Simulation summary

| Formula | Space group | Theory | Remark | E_mix (ref. Ba₃TiSn₂O₉ and Sr₃TiSn₂O₉, both P3̄m1) [meV atom⁻¹] |
|---|---|---|---|---|
| BaSr₂TiSn₂O₉ | P3m1, trigonal | DFT (r2SCAN) | doubtful: the cell and its end members may not have kept one structure | 2.665 |